First-principles data

When the IrO2/o-Hf0.5Zr0.5O2/IrO2 stack in short circuit ((001)-oriented Pca2_1 film, O-terminated (100) electrodes) (8 cation planes thick, ordered alloy, rutile IrO2 strained to fit the film, abrupt single-domain model, polarization counted from cubic fluorite, with 1 O added for each outermost cation at its top interface, polarized away from the top interface) is calculated with RPBE on r2SCAN+rVV10 geometries (remark: not checked against measurements; the film became distorted at an interface; the reference film became distorted at an interface; includes any change in the interface's reconstruction), the energy change from the stoichiometric interface (relative to O2 at 0 K, uncorrected) is 0.99 eV per O added.
We ran RPBE on r2SCAN+rVV10 geometries on the TiN/o-Hf0.5Zr0.5O2/TiN stack in short circuit ((001)-oriented Pca2_1 film, N-terminated (111) electrodes) (t = 8 cation layers, ordered alloy, B1 TiN strain-matched to the film, abrupt monodomain model, P = 0 for cubic fluorite, 1/2 excess O per outermost cation at the top interface, P pointing from bottom to top) (remark: not checked against measurements; an electrode reconstructed; an electrode reconstructed in the reference capacitor; includes any change in the interface's reconstruction) and found that its energy change from the stoichiometric interface (relative to O2 at 0 K, uncorrected) is -3.13 eV per O added.
We ran PBEsol with a finer k-mesh on r2SCAN+rVV10 geometries on a shorted capacitor of polar (Pca21) ZrO2 (001) between Mo(110) electrodes (8 cation planes thick, bcc Mo strained to fit the film, abrupt single-domain model, polarization counted from cubic fluorite, with 1/2 O added for each outermost cation at its top interface, polarized away from the top interface) (remark: not checked against measurements; includes any change in the interface's reconstruction) and found that its energy change from the stoichiometric interface (relative to O2 at 0 K, uncorrected) is -3.98 eV per O added.
When a shorted capacitor of wurtzite Al0.67Sc0.33N (0001) between Pt(111) electrodes (8 cation planes thick, ordered alloy with zigzag chains of the rarer cation, fcc Pt strained to fit the film, single domain, with 1/3 O added for each outermost cation at its top interface, polarized away from the top interface) is calculated with r2SCAN+rVV10 (remark: not checked against measurements; an interface reacted; includes any change in the interface's reconstruction), the energy change from the stoichiometric interface (relative to O2 at 0 K, uncorrected) is -2.96 eV per O added.